Calculated properties

Compound; System; Functional; Remark; Result
unmodified MgO (100) surface; ordered monolayer of the amine C12H27N (R-NH2 → RNH2*, R = dodecyl), 4.55 × 10¹⁴ molecules/cm², 2 per cell; r2SCAN+rVV10 on rev-vdW-DF2 geometries; not checked against measurements; monolayer formation energy per molecule from the uncoated substrate and the vapor (negative values favorable) -1.67 eV
pristine (111) facet of Ni; ordered monolayer of the phosphonic acid C12H27O3P (R-PO(OH)2 → RPO3H* + ½ H2, R = dodecyl), 3.21 × 10¹⁴ molecules/cm², 1 per cell; r2SCAN+rVV10 on rev-vdW-DF2 geometries; not checked against measurements; "monolayer formation energy per molecule from the uncoated substrate and the vapor (negative values favorable) -2.75 eV; work function Φ of the uncoated substrate 5.01 eV"